- GeSi$_4$Sn(010) surface in Imm2, orthorhombic, 6.1-Å-thick slab passivated with hydrogen: PW91 (remark: doubtful: it includes the strain energy of another functional's geometry) surface energy referenced to the bulk and molecular H$_2$ 0.075 J/m²
- SnSi5 in P3m1, (11-20) surface, 7.9 Å film, hydrogen-capped: revPBE (remark: doubtful: it includes the strain energy of another functional's geometry) surface energy referenced to the bulk and molecular H$_2$ -0.026 J/m²
- 4H-CSi(10-10) surface, 8.0-Å-thick slab passivated with hydrogen: DFT (LDA) surface energy referenced to the bulk and molecular H$_2$ -0.293 J/m²
- c-Si(111) surface, 15.7-Å-thick slab passivated with hydrogen: SevenNet-0 (machine-learned potential) surface energy referenced to the bulk and molecular H$_2$ -0.037 J/m²